{"compound": "BiTe (bismuth monotelluride)", "space_group": "F-43m", "method": "r2SCAN+D3(BJ)", "remark": "doubtful: it includes the strain energy of another functional's geometry", "ΔE relative to the B1 phase [meV atom⁻¹]": 356.9}
{"compound": "HgO (mercury(II) oxide)", "space_group": "F-43m", "method": "LDA", "ΔE relative to the B1 phase [meV atom⁻¹]": 33.18}
{"compound": "KAt (potassium astatide)", "space_group": "P63/mmc", "method": "r2SCAN", "ΔE relative to the B1 phase [meV atom⁻¹]": 67.62}
{"compound": "orthorhombic germanium monosulfide", "method": "PET-OMAD-S (machine-learned potential)", "remark": "doubtful: it includes the strain energy of another functional's geometry", "ΔE relative to the B1 phase [meV atom⁻¹]": -26.00}
{"compound": "zinc-blende ZnSe", "system": "initial structure: R3m", "method": "WC", "remark": "doubtful: it includes the strain energy of another functional's geometry", "ΔE relative to the B1 phase [meV atom⁻¹]": -259.2}
{"compound": "YS (yttrium monosulfide)", "space_group": "F-43m", "method": "rSCAN", "remark": "doubtful: it includes the strain energy of another functional's geometry", "ΔE relative to the B1 phase [meV atom⁻¹]": 424.0}
{"compound": "YSe (yttrium monoselenide)", "space_group": "F-43m", "method": "LDA", "remark": "doubtful: it includes the strain energy of another functional's geometry", "ΔE relative to the B1 phase [meV atom⁻¹]": 532.1}